Task: estimate the HSE06 result for the (110) CdKO$_2$Rb surface in #107 (5.6 Å film).
Answer: E$_{vac}$ − E$_{VBM}$ 4.68 eV

Task: estimate the HSE06 result for the (11-20) surface of RbBrF6 in R-3m (7.8 Å film).
Answer: E$_{vac}$ − E$_{VBM}$ 9.07 eV

Task: estimate the HSE06 result for a thin (11$\bar{2}$0)-oriented layer of BeP$_2$Rb$_4$ (about 9 Å thick (on the ordered crystal's own axes)).
Answer: E$_{vac}$ − E$_{VBM}$ 2.73 eV

Task: estimate the PBEsol result for a thin (100)-oriented layer of germanium telluride (GeTe) (about 12 Å thick).
Answer: E$_{vac}$ − E$_{VBM}$ 4.22 eV

Task: estimate the EV93 result for the (11-20) surface of CaCu2S2 in P-3m1 (7.7 Å film).
Answer: E$_{vac}$ − E$_{VBM}$ 3.50 eV

Task: estimate the HISS result for a neutral Ge-on-S antisite (site 3 of 3) in a sheet of InGeS3 (30-atom cell) (remark: doubtful).
Answer: E$_{vac}$ − E$_{VBM}$ 5.92 eV

Q: What does HSE06 give for the (001) surface of Pb3Sn2Se5 in Immm (10.7 Å film)?
A: The E$_{vac}$ − E$_{VBM}$ is 5.00 eV.

Q: What does PBEsol give for selenium incorporated on the iodine sublattice (SeI) in a sheet of ClI$_2$Rh (1 in 16)?
A: The E$_{vac}$ − E$_{VBM}$ is 5.59 eV.

Task: estimate the PBEsol result for the (010) BeCdSe$_2$ surface in #26 (13.9 Å film).
Answer: E$_{vac}$ − E$_{VBM}$ 5.47 eV

Task: estimate the TM result for an isolated sheet of S$_2$Se$_4$Zr$_3$ in #12 (3 layers).
Answer: E$_{vac}$ − E$_{VBM}$ 5.84 eV

Task: estimate the HSE12s result for an isolated sheet of InSbSn$_2$Te$_5$ in #36 (1 layer).
Answer: E$_{vac}$ − E$_{VBM}$ 4.87 eV

Q: What does HSE06 give for the (100) ordered Cd$_{0.4}$Zn$_{0.6}$S$_{0.8}$Se$_{0.2}$ surface in #44 (3.9 Å film)?
A: The E$_{vac}$ − E$_{VBM}$ is 6.52 eV.

Q: What does r²SCAN give for the (010) Bi$_2$FInO$_4$ surface in #12 (3.4 Å film)?
A: The E$_{vac}$ − E$_{VBM}$ is 6.65 eV.

Task: estimate the PBEsol result for the (110) Fr$_2$Se$_3$ surface in #36 (13.0 Å film).
Answer: E$_{vac}$ − E$_{VBM}$ 3.74 eV

Task: estimate the LDA result for sulfur incorporated on the selenium sublattice (SSe) in a sheet of Se$_2$Te (1 in 24).
Answer: E$_{vac}$ − E$_{VBM}$ 5.86 eV

Q: What does r2SCAN+SOC give for the (11-20) surface of CdInAsS in R3m (10.6 Å film)?
A: The E$_{vac}$ − E$_{VBM}$ is 5.52 eV.